## α-cristobalite SiO2(101) with 4.9 OCH3 per 100 Å², etch step (*O)3Si(OCH3) + HF(g) + NH3(g) → (*O)2SiF(OCH3) + *OH + NH3(g) (HF breaking the Si-O back bond, with NH3 as the proton's relay), cell area 1.63 nm²
rev-vdW-DF2//r2SCAN+rVV10 results
remark: not checked against measurements
pre-reaction coadsorption energy of the two molecules (negative values indicate binding): -1.07 eV
ΔE (separated reactants → separated products): 0.48 eV
ΔE on going from isolated reactants to isolated products at the preferred site among those tested: -0.34 eV
adsorbed product complex energy with respect to the isolated reactants: -0.08 eV

## wurtzite AlN (P63mc), O on N's site next to Sc on Al's site, charge +1, atom: O with 3 Al at 1.91 to 1.93 Å and 1 Sc at 2.10 Å, part of the defect
r2SCAN ΔSCF results
remark: such values missed their lab check
ΔEB(O 1s) relative to O_N (q = +1): -0.27 eV
initial-state component of the O 1s XPS chemical shift, referenced to oxygen substituting for nitrogen in the +1 charge state: -0.29 eV
final-state relaxation contribution to the O 1s BE shift (reference: O on the N sublattice at charge +1): 0.02 eV

## clean W(110) surface, surface W atom (bonded to H and 10 W, and to C of the adsorbate; level with the adsorbate-free surface's top heavy atom; one of 5 alike) beside the adsorbed product of the step AlMe* → Al* + Me* (earlier: AlMe3 monomer dissociates at its bond to Me, then the fragment gives Me to the face), 0.88 nm⁻² coverage
RPBE ΔSCF on r2SCAN+rVV10 geometries results
remark: its lab check passed, but had no case like this; the product may have lower forms
BE(W 4f7/2) relative to the Fermi edge with single-line experimental calibration: 31.23 eV
ΔBE(W 4f7/2) vs. the substrate peak: -0.16 eV

## baddeleyite-type hafnium oxide, (Si_Hf–Sc_Hf) defect complex, charge 0, spin 1/2, about C1 symmetry, nucleus: Hf with 7 O at 2.02 to 2.33 Å, 3.54 Å from the atom with the most spin
PBEsol on HSE06 geometries results
remark: a lower, rearranged state exists; the isotropic part lacks core polarization
isotropic hyperfine coupling constant of ¹⁷⁷Hf: -9.27 MHz
¹⁷⁷Hf anisotropic hyperfine parameter b (A∥ = a + 2b): 0.69 MHz

## IGZO (#10), Ir_Ga defect, Ga and Zn ordered in rows, charge 0, spin 1, about Cs symmetry, nucleus: In with 6 O at 2.16 to 2.25 Å, 3.72 Å from the atom with the most spin
r2SCAN on HSE06 geometries results
remark: the isotropic part lacks core polarization
isotropic part of the ¹¹⁵In hyperfine interaction: 6.53 MHz
anisotropic ¹¹⁵In hyperfine interaction constant b (A∥ = a + 2b): 0.51 MHz

## (111)-oriented bixbyite In2O3 with a bare surface, surface In atom (bonded to 5 O, and to F of the adsorbate; 0.9 Å below the adsorbate-free surface's top heavy atom; one of 2 alike) beside reacted SiF4 (split into F3Si (on O) and F (on In)), 0.56 nm⁻² coverage
r2SCAN+rVV10 results
remark: other products may be lower
d_min(In–O): 2.11 Å
largest bonded In–O distance: 2.35 Å
length of the In-F bond to the adsorbed species: 2.21 Å

## clean Ru(0001) surface, band of the C-O stretch of CO bonded to W (the lower in wavenumber of 2 such; 2 modes per cell) at the reacting site before the step W(CO)5* → W(CO)4* + CO* (earlier: W(CO)6 dissociates at its bond to CO), 1.0 nm² surface cell
r2SCAN+rVV10 results
remark: such values missed their lab check in r2SCAN+rVV10
harmonic vibrational frequency of the band's lowest mode: 2040 1/cm
harmonic frequency ω of the band's highest-frequency mode: 2057 1/cm

## hexagonal lanthanum oxide, Be_La defect, each chemical potential set to the energy per atom of the pure element
HSE06 results
remark: a hybrid suits this metal reservoir poorly; not checked against measurements
formation energy with the Fermi level at midgap: 4.05 eV
defect charge state q (EF at midgap): -1 e
defect formation energy ΔHD,q (q = +3, EF = EV): 2.42 eV
defect formation energy ΔHD,q (q = +2, EF = EV): 2.90 eV
defect formation energy ΔHD,q (q = +1, EF = EV): 3.83 eV
defect formation energy ΔHD,q (q = -1, EF = EV): 6.66 eV

## β-Si3N4(0001) with Cl and NH coverages of 6.0 and 6.0 nm⁻², etch step (*N)2(*NH)SiCl + HF(g) → (*N)2SiClF + *NH2 (HF breaking the Si-N back bond (to *NH)), cell area 1.50 nm²
rev-vdW-DF2//r2SCAN+rVV10 results
remark: not checked against measurements; other bonds change too
reaction energy at the most favourable site found (product relative to separated reactants): 1.24 eV

## bare NiSi(010), in the setting Pnma, whose b is the shortest axis, Cl atom (bonded to Si) of intact adsorbed SiCl2, coverage 0.89 per nm²
RPBE ΔSCF on r2SCAN+rVV10 geometries results
remark: its lab check passed, but had no case like this; the thin slab distorts; the surface is metastable, as it has a lower form; at best metastable, as a reacted form is lower
BE(Cl 2p3/2) relative to the Fermi edge with single-line experimental calibration: 199.15 eV

## amorphous oxide of In and Zn in the atomic ratio 1:5, Zn atom (bonded to 4 O; 3.60 Å from the defect) at an O vacancy holding one H (charge -1; as H on metal; the missing O was bonded to 2 In and 1 Zn; nearest metals In at 1.7 Å, Zn at 1.8 Å, In at 2.6 Å, Zn at 2.8 Å and In at 3.0 Å)
r²SCAN results
remark: such values missed their lab check; a learned potential made the glass; it may ionize in a larger cell; metals trap two of the electrons, and in HSE06 such forms are almost never as stable as charge +1
C_Q(⁶⁷Zn): 16.9 MHz
EFG asymmetry parameter η: 0.84

## N on O's site with added H near the interface of amorphous Al2O3 on amorphous InGaZnO4, 0.6 Å into the amorphous InGaZnO4 from interface 2
r²SCAN results
remark: one site in one model; the glass itself may hold the carrier; the passivant doesn't stay bonded at the defect; includes a wider rearrangement of the stack; an unsure charge correction; the same calculation in HSE06 missed its lab check
defect level (+6/0) above EV of a-InGaZnO4: 0.66 eV

## free-standing wurtzite (P6_3mc) ZnO(0001) slab with 6 cation layers, 2×2 in-plane supercell, A = 36 Å², 4 OH⁻ added to the positive termination and an equal number of H⁺ to the negative one
r2SCAN+rVV10 results
remark: not checked against measurements; without spin, though a triplet is lower in r2SCAN+rVV10
CN_eff (cation layer 1 from the polarization's positive face): 6.0
CN_eff (cation layer 2 from the polarization's positive face): 3.9
CN_eff (cation layer 3 from the polarization's positive face): 4.0
CN_eff (cation layer 4 from the polarization's positive face): 4.0
CN_eff (cation layer 5 from the polarization's positive face): 4.0
CN_eff (cation layer 6 from the polarization's positive face): 3.1

## bare anatase-phase TiO2 (101) substrate, C atom (bonded to H and 2 C; one of 3 alike) of intact adsorbed pyridine, 0.86 nm⁻² coverage
r2SCAN ΔSCF on r2SCAN+rVV10 geometries results
remark: not checked against measurements
C 1s core-level shift with respect to C with H and 2 C neighbors in free pyridine, mean over 3 such atoms: 0.08 eV
initial-state part of the C 1s shift (relative to C bonded to H and 2 C in gaseous pyridine, a mean over 3 such atoms): 1.19 eV
final-state (screening) part of the C 1s shift (relative to C bonded to H and 2 C in gaseous pyridine, a mean over 3 such atoms): -1.11 eV

## bare (-111) surface of monoclinic ZrO2, N atom (bonded to 3 C, and to Zr of the surface) of intact adsorbed NMe3, 0.75 nm⁻² coverage
r2SCAN ΔSCF on r2SCAN+rVV10 geometries results
remark: not checked against measurements
core-level N 1s binding-energy shift (relative to N bonded to 3 C in gaseous NMe3): 0.60 eV
initial-state part of the N 1s shift (relative to N bonded to 3 C in gaseous NMe3): 2.20 eV
final-state (screening) part of the N 1s shift (relative to N bonded to 3 C in gaseous NMe3): -1.60 eV

## gaseous Al(OSiH3), name: (siloxo)aluminium
binary-encounter-Bethe (BEB) theory on G0W0 levels//ωB97X-D3(BJ) results
remark: not checked against measurements
peak position of the electron-impact ionization cross section: 63 eV

## Si(100)-(2×1), with one Cl on each dimer atom, C atom (in CH2; bonded to 2 H, and to 2 Si of the surface) of reacted CH2 (inserted into a surface Si-Si bond), coverage 0.85 per nm²
r2SCAN ΔSCF on r2SCAN+rVV10 geometries results
remark: other products may be lower
C 1s binding energy (referenced to the vacuum level of the adsorbate-free surface, calibrated to one measured line): 289.08 eV

## Ta(110) with 0.8 F per nm² on its terrace, etch step *TaOF + *F → TaOF2(g) (the Ta is an adatom, and takes F from the terrace), 1.23 nm² cell
r2SCAN+rVV10 results
remark: not checked against measurements; the open-shell product is less sure
reaction energy to the separated products: 5.18 eV
negative of the adsorption energy of the gaseous product in its most stable adsorbed form found: 4.86 eV

## reaction MoO2(acac)2* → MoO2(CH3C(O)CC(CH3)O)(acac)* + H* on Mo(110) precovered with 24.0 B per nm², 1.75 nm² cell, acac: acetylacetonate
optB88-vdW//rev-vdW-DF2 results
remark: the same calculation in rev-vdW-DF2 missed its lab check on clean surfaces' barriers; a ligand has nearly left the adsorbed molecule; the barrier may be too high, as the path starts above the reactants' lowest state; the search may have missed a lower arrangement of the layer
Ea from the adsorbed reactant: 1.90 eV

## amorphous oxide of Ga and Zn in the atomic ratio 2:1, Zn atom (bonded to 4 O; 3.93 Å from the defect) at an O vacancy holding two H (charge +2; as one H on metal and a hydroxyl; the missing O was bonded to 2 Ga and 2 Zn; nearest metals Ga at 1.7 Å, Ga at 2.3 Å, Zn at 2.4 Å, Zn at 2.5 Å and Ga at 3.5 Å)
r²SCAN results
remark: not checked against measurements; a learned potential made the glass; without the cell's charged background, about 0.2 eV higher per unit of positive charge; with the core hole its sign may differ
initial-state chemical shift of the Zn 1s binding energy from its mean in the defect-free film: -0.27 eV
initial-state contribution to the Zn 1s binding energy shift, referenced to the same atom with no defect present: -0.01 eV

## clean Ir(111) surface, band of the antisymmetric C-H stretch of CH3 bonded to N (mixed with the C-H stretch of CH3 bonded to N; the 2nd highest in wavenumber of 3 such; 9 modes per cell) at the reacting site after the step Ti(NMe2)4 → Ti(NMe2)3* + NMe2*, 1.0 nm² surface cell
r2SCAN+rVV10 results
remark: such values missed their lab check in r2SCAN+rVV10; the product may have lower forms
ω_harm (intensity-weighted mean): 3012 1/cm
anharmonic frequency (Morse estimate): 2875 1/cm
harmonic wavenumber ν̃ of the deuterated analogue (D instead of H): 2234 1/cm

## amorphous In-Ga-Zn oxide (In:Ga:Zn = 2:3:1), In atom (bonded to 5 O; to 6 O without the defect; 2.54 Å from the defect) at an O vacancy holding one H (charge -1; as H on metal; the missing O was bonded to 1 In, 2 Ga and 1 Zn; nearest metals Zn at 1.6 Å, Ga at 2.0 Å, Ga at 2.1 Å, In at 2.5 Å and Ga at 2.9 Å)
r²SCAN results
remark: not checked against measurements; a learned potential made the glass; it may ionize in a larger cell; metals trap two of the electrons, and in HSE06 such forms are almost never as stable as charge +1; without the cell's charged background, about 0.2 eV higher per unit of positive charge; with the core hole its sign may differ
initial-state chemical shift of the In 1s binding energy from its mean in the defect-free film: 0.22 eV
initial-state contribution to the In 1s binding energy shift, referenced to the same atom with no defect present: 0.27 eV

## non-crystalline In–Ga–Zn oxide with [In]:[Ga]:[Zn] = 5:1:6, O atom (bonded to 2 In and 1 Ga; to 3 In and 1 Ga without the defect; 2.69 Å from the defect) at an O vacancy (charge 0; the missing O was bonded to 2 In and 1 Ga; nearest metals In at 1.6 Å, Ga at 1.7 Å, In at 2.4 Å, Zn at 3.3 Å and In at 3.6 Å)
HSE06 on r2SCAN geometries results
remark: such values missed their lab check; a learned potential made the glass; it may ionize in a larger cell
NQCC C_Q for ¹⁷O: -5.29 MHz

## atomic H adsorbed on Al/Ni-terminated NiAl(110) precovered with 1.2 iPr-dad per nm², 1.64 nm² cell, iPr-dad: 1,4-diisopropyl-1,4-diazabutadiene
optB88-vdW//rev-vdW-DF2 results
remark: the same calculation in rev-vdW-DF2 missed its lab check on clean surfaces
energy of formation from H2(g): -0.24 eV

## 4H-silicon carbide, (O_C–Be_Si) defect complex, 4H polytype, charge 0, on the C site with 4 Si at 1.88 to 1.90 Å and the Si site with 4 C at 1.88 to 1.89 Å, atom: Si with 3 C at 1.85 to 1.86 Å and 1 O at 1.86 Å, 1.9 Å from the defect
PBEsol ΔSCF on r2SCAN geometries results
remark: such values missed their lab check; the frozen core may make Si's shifts 10 to 20% too large
Si 2p BE shift referenced to the same crystallographic site in the pristine host: 1.05 eV
ΔEB(Si 2p) relative to the perfect-crystal Si site average: 1.02 eV

## HfZrO4 (Pc), Al on Hf's site next to Y on Hf's site, polar orthorhombic phase, Hf and Zr in alternate (001) planes, charge -1, spin 1/2, about C1 symmetry, nucleus: Al with 6 O at 1.90 to 2.01 Å, part of the defect, 1.9 Å from the atom with the most spin
HSE06 results
remark: this charge is never the stable one; the isotropic part lacks core polarization
smallest-magnitude principal component of A(²⁷Al): -28.3 MHz
intermediate-magnitude principal value of the ²⁷Al hyperfine tensor: -30.9 MHz
principal ²⁷Al hyperfine coupling of largest magnitude: -31.3 MHz

## Br diffusion along the Σ11 (113)[1-10] symmetric tilt grain boundary in fcc Rh
RPBE results
remark: the same calculation in r2SCAN missed its lab check
Arrhenius activation energy for diffusion along [1-10], including any point-defect formation term: 2.05 eV
Arrhenius activation energy for diffusion along [33-2], including any point-defect formation term: 2.65 eV
minimum activation energy over directions, referenced to bulk diffusion: -0.67 eV
activation enthalpy of s·δ·Dgb relative to volume diffusion, lowest-energy direction: -1.33 eV

## corundum (alumina), (La_Al–La_Al) defect complex, lowest-energy structure taken separately for each charge
r²SCAN results
remark: not checked against measurements
relaxation volume for q = +1, EF at the VBM: 35.3 Å^3
V_rel (q = +1, EF = CBM): 43.2 Å^3

## one F atom replacing one O atom in amorphous In-Zn oxide (In:Zn atomic ratio 1:3), site: O, original first shell: 3 Zn at 1.97/1.99/2.06 Å + 1 In at 2.22 Å
DD-PBE0 results
remark: a learned potential made the glass; not checked against measurements; one site in one model
Fermi level, counted upwards from the conduction band minimum, at which the ion takes two electrons and parts into a neutral O vacancy and a distant ion (charge +1): 0.69 eV

## the aqueous conversion of [Fe(C4H4O6)(OH)(H2O)3]⁻ (distorted trigonal bipyramidal, quintet, ligand bound by 1 carboxyl O, protonated at alcohol O ×2) to [Fe(C4H3O6)(H2O)3]⁻ (octahedral, quintet, ligand bound by 1 alcohol O, 1 alcohol OH and 1 carboxyl O, protonated at coordinated alcohol O), balanced by liquid water; ligand, in any protonation state: L-tartrate
PBE0-D3(BJ)/SMD//B3LYP-D4 with no outer waters results
remark: not checked against measurements
standard Gibbs energy change (ΔG°, 25 °C): 7.9 kJ mol⁻¹

## amorphous In-Ga-Zn oxide (In:Ga:Zn = 1:4:1), O atom (bonded to 2 Ga and 1 Zn; 2.73 Å from the defect) at an O vacancy holding two H (charge 0; as two H on metals; the missing O was bonded to 3 Ga; nearest metals Ga at 2.1 Å, Ga at 2.3 Å, Ga at 2.9 Å, Zn at 3.0 Å and Ga at 3.2 Å)
HSE06 on r2SCAN geometries results
remark: such values missed their lab check; a learned potential made the glass; includes a lasting rearrangement of the glass
NQCC C_Q for ¹⁷O: 4.20 MHz

## Ge(111) with a full monolayer of H in on-top sites, band of the symmetric Mo-O stretch of O bonded to Mo (one mode per cell) at the reacting site after the step Ge-H* + MoO2Cl2 → Ge-MoO2Cl* + HCl, 1.2 nm² surface cell
r2SCAN+rVV10 results
remark: not checked against measurements; the product may have lower forms
IR intensity per cell with the field normal to the surface: 22 km/mol